ZrPd<sub>2</sub>Zn<sub>2</sub>, thin (100)-oriented layer, about 11 Å thick (on the ordered crystal's own axes)
functional: rev-vdW-DF2
average DOS within approximately ±0.2 eV of the Fermi level: 0.693 states/eV per atom

MgZrPdAg (F-43m), (110) surface, 9.3 Å film
functional: PET-MAD-S 1.6 (machine-learned potential)
surface energy per unit area: 1.3 J m⁻²